DFT results

formula	case	theory	remark	enthalpy of mixing from the two-dimensional end members PbSe and PbS of the same structure type [meV/atom]
Pb8Se5S3	two-dimensional structure	revTPSS	doubtful: the cell and its end members may not have kept one structure	7.302